[ωB97M(2)//PBE0-D3(BJ)] gas-phase reaction Sn(NH2)(NMe2)3 → Sn(NH2)(NMe2)2 + NMe2 (remark: not checked against measurements): bond-breaking enthalpy at 298 K = 247.3 kJ/mol
[r2SCAN-D4//PBE0-D3(BJ)] gas-phase reaction HfEt3 → HfEt2 + Et (remark: not checked against measurements): bond-breaking enthalpy at 298 K = 274.7 kJ/mol
[ωB97M-V//PBE0-D3(BJ)] gas-phase reaction WCl4(OiPr)2 → WCl4(OiPr) + OiPr (remark: not checked against measurements; unsure, as CCSD(T) disagrees): bond-breaking enthalpy at 298 K = 267.3 kJ/mol, reaction Gibbs energy, ΔrG, at T = 298 K and p = 1 bar = 202 kJ/mol, reaction Gibbs energy, ΔrG, at T = 500 K and p = 1 bar = 156 kJ/mol, reaction Gibbs energy, ΔrG, at T = 700 K and p = 1 bar = 110 kJ/mol
[PBE0-D3(BJ)] the gas-phase reaction AsMe2Ph → AsMe2 + Ph (remark: not checked against measurements): bond-breaking enthalpy at 298 K = 307.1 kJ/mol, reaction entropy at 298 K and 1 bar = 183 J/(mol K)
[r2SCAN-D4//PBE0-D3(BJ)] gas-phase reaction GeMe3(dmp) → GeMe3 + dmp, dmp: 3-dimethylaminopropyl (remark: not checked against measurements): bond-breaking enthalpy at 298 K = 295.5 kJ/mol
[r2SCAN-D4//PBE0-D3(BJ)] gas-phase reaction LiEt → Li + Et (remark: not checked against measurements): bond-breaking enthalpy at 298 K = 139.1 kJ/mol
[ωB97M-V//PBE0-D3(BJ)] gas-phase reaction TeCl(NHtBu) → TeCl + NHtBu (remark: not checked against measurements; spin-orbit coupling is treated only roughly): bond-breaking enthalpy at 298 K = 216.5 kJ/mol, reaction Gibbs energy, ΔrG, at T = 298 K and p = 1 bar = 167 kJ/mol, reaction Gibbs energy, ΔrG, at T = 500 K and p = 1 bar = 131 kJ/mol, reaction Gibbs energy, ΔrG, at T = 700 K and p = 1 bar = 96 kJ/mol
[PBE0-D3(BJ)] gas-phase reaction S(NEtMe)2 → S(NEtMe) + NEtMe (remark: not checked against measurements): bond-breaking enthalpy at 298 K = 189.4 kJ/mol, reaction entropy at 298 K and 1 bar = 211 J/(mol K)
[CCSD(T)//PBE0-D3(BJ)] the gas-phase reaction SiH3(NEtMe) → SiH3 + NEtMe (remark: not checked against measurements): bond-breaking enthalpy at 298 K = 372.8 kJ/mol
[PBE0-D3(BJ)] gas-phase reaction AgCl(PEt3) → AgCl + PEt3 (remark: not checked against measurements): bond-breaking enthalpy at 298 K = 196.9 kJ/mol, reaction entropy at 298 K and 1 bar = 156 J/(mol K)
[r2SCAN-D4//PBE0-D3(BJ)] the gas-phase reaction AlH3(SMe2) → AlH3 + Me2S (remark: this method missed its lab check): bond-breaking enthalpy at 298 K = 98.0 kJ/mol
[r2SCAN-D4//PBE0-D3(BJ)] the gas-phase reaction BCl2(NHEt) → BCl2 + NHEt (remark: not checked against measurements): bond-breaking enthalpy at 298 K = 510.1 kJ/mol
[ωB97M(2)//PBE0-D3(BJ)] the gas-phase reaction GaCl → Ga + Cl (remark: not checked against measurements): bond-breaking enthalpy at 298 K = 460.6 kJ/mol
[ωB97M(2)//PBE0-D3(BJ)] gas-phase reaction Ga(SMe)3 → Ga(SMe)2 + SMe (remark: not checked against measurements): bond-breaking enthalpy at 298 K = 331.2 kJ/mol
[r2SCAN-D4//PBE0-D3(BJ)] the gas-phase reaction SiMe3I → SiMe2I + Me: bond-breaking enthalpy at 298 K = 349.3 kJ/mol
[ωB97M-V//PBE0-D3(BJ)] gas-phase reaction SiF4(OMe2) → SiF4 + Me2O (remark: not checked against measurements; a ligand is only loosely held): bond-breaking enthalpy at 298 K = 21.6 kJ/mol, reaction Gibbs energy, ΔrG, at T = 298 K and p = 1 bar = -16 kJ/mol, reaction Gibbs energy, ΔrG, at T = 500 K and p = 1 bar = -44 kJ/mol, reaction Gibbs energy, ΔrG, at T = 700 K and p = 1 bar = -72 kJ/mol